Task: estimate the r2SCAN result for triclinic O4SbY (P-1, No. 2).
Answer: enthalpy of formation -2.63 eV/atom

Q: What does r²SCAN+rVV10 give for monoclinic Br4NaPd (P2_1/c, No. 14)?
A: The hole mass 2° off the c-axis is 6.0 m_e and the hole eff. mass (b direction) is 7.7 m_e.